Computed values

the indium copper gallium oxide In2CuGa3O6 (C2/m, no. 12) (-3% biaxial strain in the (001) plane) was studied in HSE06, where its D(E) averaged from about 0.4 eV below to about 0.4 eV above EF equals 0.167 states/eV per atom, its ΔE vs. the undeformed cell equals 23.25 meV per atom and its average in-plane normal stress (+ tensile, − compressive) equals -10.79 GPa.
Mg2AgZnHg2 intermetallic (C2/m, no. 12) was studied in PBEsol+D3, where its D(E) averaged from about 0.4 eV below to about 0.4 eV above EF equals 0.285 states/eV per atom.
BaSrLa2Au8 (Immm) was studied in r²SCAN+SOC, where its D(E) averaged from about 0.4 eV below to about 0.4 eV above EF equals 0.553 states/eV per atom.
Within HSE06, Ta4GeSi7 (Pmm2, no. 25) is found to have a D(E) averaged from about 0.4 eV below to about 0.4 eV above EF of 0.229 states/eV per atom.
Within HSE06+D3(BJ), the zinc copper oxide ZnCuO2 (P4/mmm, no. 123) is found to have a D(E) averaged from about 0.4 eV below to about 0.4 eV above EF of 0.283 states/eV per atom, a largest normal-mode wavenumber at the simulation cell's Brillouin-zone center of 510.9 cm⁻¹ and an alloy formation enthalpy from the Fm-3m parent compounds ZnO and CuO of -3.958 meV per atom.
V3Pd6Zn2Cd intermetallic (Cmmm, no. 65) was studied in GGA-PBEsol, where its D(E) averaged from about 0.4 eV below to about 0.4 eV above EF equals 0.686 states/eV per atom, its G_Hill equals 79.13 GPa, its isotropic Young's modulus in the Voigt–Reuss–Hill (VRH) scheme equals 207.4 GPa, its largest normal-mode wavenumber at the simulation cell's Brillouin-zone center equals 277.1 cm⁻¹, its alloy formation enthalpy from the P4/mmm parent compounds VPd2Zn and VPd2Cd equals 13.66 meV per atom and its VRH Poisson's ratio equals 0.310.
Pt2SnPb intermetallic (P-6m2, no. 187) was studied in r²SCAN+SOC, where its D(E) averaged from about 0.4 eV below to about 0.4 eV above EF equals 0.412 states/eV per atom and its alloy formation enthalpy from the P63/mmc parent compounds PtSn and PtPb equals 13.36 meV per atom.
Within MS2, WAl5 intermetallic (P6_322, no. 182) is found to have a D(E) averaged from about 0.4 eV below to about 0.4 eV above EF of 0.179 states/eV per atom.